Computed values

Crystal & Symmetry & Case & Theory & Remark & Result \\
\hline
La₂Ni₃AuAs₄ & P-4m2 & - & PBEsol & - & near-Fermi-level density of states (DOS, window half-width ≈ 0.4 eV) 0.441 states/eV per atom \\
L12 Pt₃Ag & Pm-3m & - & vdW-DF-C09 & - & near-Fermi-level density of states (DOS, window half-width ≈ 0.4 eV) 0.882 states/eV per atom \\
SrCo3B2 & P6/mmm & neutral B vacancy, 36-atom cell & SG4 & - & near-Fermi-level density of states (DOS, window half-width ≈ 0.4 eV) 0.705 states/eV per atom \\
rutile VO2 & P42/mnm & Ru substituting for V, 25% Ru & MS2 & doubtful & near-Fermi-level density of states (DOS, window half-width ≈ 0.4 eV) 0.430 states/eV per atom; degree of spin polarisation around EF 82.62 %; net μ_spin per cell 1.002 μ_B; maximum local spin moment 1.034 μ_B \\
TaTiFe & Imma & - & r2SCAN+rVV10 & - & near-Fermi-level density of states (DOS, window half-width ≈ 0.4 eV) 0.728 states/eV per atom; degree of spin polarisation around EF 33.08 %; maximum local spin moment 1.866 μ_B \\
BaHf3N4 & P63/mmc & Ti substituting for Hf (site 2 of 2), 1 in 18 & PBEsol & - & near-Fermi-level density of states (DOS, window half-width ≈ 0.4 eV) 0.266 states/eV per atom \\
PtPd₃Se₈ & C2/m & - & r2SCAN+rVV10 & - & near-Fermi-level density of states (DOS, window half-width ≈ 0.4 eV) 0.342 states/eV per atom \\
CoPd₇ & C2/m & Fe_Co, 1 of 4 replaced & r2SCAN & - & near-Fermi-level density of states (DOS, window half-width ≈ 0.4 eV) 0.988 states/eV per atom; degree of spin polarisation around EF -35.14 %; net μ_spin per cell 20.09 μ_B; maximum local spin moment 3.603 μ_B \\
β-W-type Nb₃In & - & - & WC & - & near-Fermi-level density of states (DOS, window half-width ≈ 0.4 eV) 1.360 states/eV per atom \\
ordered Hf₁.₅Zr₀.₅N & C2/m & C_N (next to 4 Hf and 2 Zr), 1 of 12 replaced & SOGGA & - & near-Fermi-level density of states (DOS, window half-width ≈ 0.4 eV) 0.705 states/eV per atom \\
SnSi6C2Ge5 & P1 & neutral C vacancy (next to 3 Si and 1 Sn), 28-atom cell & HISS & - & near-Fermi-level density of states (DOS, window half-width ≈ 0.4 eV) 0.137 states/eV per atom \\
Ti₃TaIn₂ & P4/mmm & Hf_Ta, 1 of 4 replaced & PBEsol & - & near-Fermi-level density of states (DOS, window half-width ≈ 0.4 eV) 0.966 states/eV per atom \\